DFT results

| formula | space group | case | functional | remark | result |
|---|---|---|---|---|---|
| AlN | P6$_3$mc | I1-type BSF on (0001), n-type, carrier concentration 10×10²⁰ cm⁻³ | LDA on r2SCAN geometries | not checked against measurements | fault energy per unit area -34.5 mJ/m² |
| B1 MgO | - | Co$_\text{Mg}$ center, q = +1, defect density 1×10²⁰ cm⁻³, without phonon-carrier scattering | HSE06 (partly with r2SCAN force constants) + T-matrix and Boltzmann transport | the same calculation in r2SCAN missed its lab check on dopants that give free carriers; the defect's scattering is probably a little low | lattice thermal conductivity κ$_L$ at 200 K 74.0 W/(m K); lattice thermal conductivity κ$_L$ at 400 K 35.5 W/(m K); lattice thermal conductivity κ$_L$ at 600 K 22.7 W/(m K) |
| alpha-quartz GeO2 | P3121 | P on O's site | DFT-r2SCAN | - | no. of unpaired e⁻ (charge +5) 0.0; no. of unpaired e⁻ (charge +4) 1; no. of unpaired e⁻ (charge +3) 0.0; no. of unpaired e⁻ (charge +1) 0.0; no. of unpaired e⁻ (charge 0) 1; no. of unpaired e⁻ (charge -1) 0.0 |
| single oxygen vacancy near the interface between (100)-oriented orthorhombic Hf$_{0.5}$Zr$_{0.5}$O$_2$ and the amorphous SiO$_2$ beneath it | - | 0.7 Å into the orthorhombic Hf0.5Zr0.5O2 from interface 1, total charge 0, reaction: the O vacancy + H2 → 2 H on its cations | HISS | one path at one site in one model; the H2 is bound to the site; not checked against measurements | ΔE$_{FS}$ vs. neutral site + H$_2$(g) -1.44 eV |
| N$_2$O/h-BN (freestanding monolayer) | - | adsorbed without dissociation, 0.74/nm² | r2SCAN+rVV10 | - | total Bader charge summed over the adsorbate atoms, net of nuclear charge -0.01 e; adsorption-induced vacuum level shift -0.01 eV |
| unsupported (100) thin film of β-phase (C2/m) Ga$_2$O$_3$ with a thickness of 6 cation layers | - | indexed on a 12.2 × 3.0 × 5.8 Å cell, 2×1 cell, with 1 × (O replaced by 2 Cl) on each face per 35 Å² cell | r2SCAN+rVV10 | not checked against measurements; the k-mesh can miss a band edge | electron affinity measured from the bulk E$_C$ to the mean of the two surface vacuum levels 6.25 eV |
| clean NiAl(110) surface | - | C atom (bonded to 2 O and C) of intact adsorbed acetic acid, surface coverage 1.08 nm⁻² | r2SCAN ΔSCF on r2SCAN+rVV10 geometries | its lab check passed, but had no case like this; at best metastable, as a reacted form is lower | C 1s core-electron binding energy (CEBE) from E$_F$ on a scale anchored to one measured line 287.86 eV |
| Si(100)-(2×1) with H-Si-Si-H surface dimers | - | reaction Si-H* + Sn(NMe2)4 → Si-Sn(NMe2)3* + HNMe2 (ligand exchange on a hydrogen-ended surface), 1.18 nm² slab cell | r2SCAN+rVV10 | not checked against measurements | activation energy from the adsorbed state 0.51 eV; apparent activation energy (TS relative to the separated reactants) -0.14 eV; activation energy of the reverse reaction starting from the adsorbed products 1.12 eV; overall activation energy, largest rise from any state to a later one, with desorption included 0.51 eV |
| chlorine-modified β-Si$_3$N$_4$(10$\bar{1}$0), obtained from the clean surface by replacing 2.3 N/nm² with 3 Cl apiece | - | removal of one surface atom as SiCl4(g), lateral cell area of 1.32 nm² | rev-vdW-DF2//r2SCAN+rVV10 | not checked against measurements; a rebuilt layer, which a real surface needn't reach; an upper bound | minimum removal energy over the sites sampled, any ligands coming from the surface 7.27 eV |
| isolated neutral Si–Hf atom pair | - | state: lowest found, energy reference: free atoms | scalar-relativistic LDA | not checked against measurements; lacks spin-orbit coupling, which matters here | energy relative to the separated atoms at R = 1.5 Å 10.20 eV; energy relative to the separated atoms at R = 1.6 Å 5.407 eV; energy relative to the separated atoms at R = 1.8 Å -0.279 eV; energy relative to the separated atoms at R = 2 Å -2.963 eV; energy relative to the separated atoms at R = 2.2 Å -3.906 eV |
| aqueous half-reaction [MoCl5(H2O)] + e⁻ ⇌ [MoCl5(H2O)]⁻ | - | - | ωB97M-V/SMD//B3LYP-D4 with 12 explicit outer waters | the method's mean absolute error on like measurements is 0.19 V; a species often fell apart among outer waters | standard reduction potential vs. SHE 1.97 V |
| first transition state in the aqueous cleavage of the Si-Si bond of Si(SiH3)(OH)2-SiH3 (a cluster model of silicon) by HF2⁻ | - | 3 further explicit waters, etchant at 1 mol/L, associative path; at this point: Si-F forms and 2 H transfers | ωB97M-V/SMD//B3LYP-D4 | - | Wiberg bond order between the central Si and the leaving Si 0.93; IAO-derived charge of the silicon center 1.09 e; IAO atomic charge on the departing Si atom 0.34 e; Wiberg bond order (WBO) of the forming silicon–fluorine bond 0.18 |